Simulation summary

Q: What does r2SCAN give for Sc4TiRh5 (P4/mmm)?
A: The colour parameter L* is 71, the CIELAB red-green coordinate a* is 7, the yellowness (b*) is 9 and the CIELAB chroma is 11.

Task: estimate the r2SCAN result for monoclinic SrCu2In2 (C2/m, no. 12).
Answer: colour parameter L* 76, CIELAB red-green coordinate a* 5, yellowness (b*) 2 and CIELAB chroma 6

Q: What does r2SCAN give for Mg5InGa (C2/c)?
A: The colour parameter L* is 93, the CIELAB red-green coordinate a* is 0.00, the yellowness (b*) is -1 and the CIELAB chroma is 1.

Task: estimate the r2SCAN result for cubic ZrNbCr4 (F-43m, no. 216).
Answer: colour parameter L* 85, CIELAB red-green coordinate a* -3, yellowness (b*) 5 and CIELAB chroma 5